{"compound": "Si8Ge5Sn3", "space_group": "P3m1", "system": "Ga_Si defect (site 5 of 8), 1 in 24", "method": "SG4", "calculated HOMO-LUMO energy gap ΔEHL [eV]": 0.000}
{"compound": "Fr2AgTlI6", "space_group": "Fm-3m", "method": "SCAN+rVV10", "density of states within about 0.4 eV of the Fermi energy [states/eV per atom]": 0.417}
{"compound": "Cd3ZnS2Te2(11-20)", "space_group": "P3m1", "system": "4.3 Å film", "method": "r2SCAN+SOC", "remark": "doubtful: it includes the strain energy of another functional's geometry", "surface energy γ [J/m²]": 0.24}
{"compound": "YScN2 (yttrium scandium nitride)", "space_group": "R3m", "system": "Si_N defect (site 8 of 8), 1 in 24", "method": "MACE-MPA-0+D3(BJ) (machine-learned potential)", "ΔE_sub [eV]": 5.06}